DFT results

barium niobium oxide BaNbO₃ (P6₃/mmc, no. 194) by r²SCAN -> formation energy per atom -3.04 eV atom⁻¹
Ti₂CSb (P6₃/mmc, no. 194) by GGA-PBEsol -> formation energy per atom -0.77 eV atom⁻¹
MgGeN₂ (Pmc2₁, no. 26) by r²SCAN -> formation energy per atom -0.70 eV atom⁻¹
CaSiH (Cmcm, no. 63) by r²SCAN -> formation energy per atom -0.48 eV atom⁻¹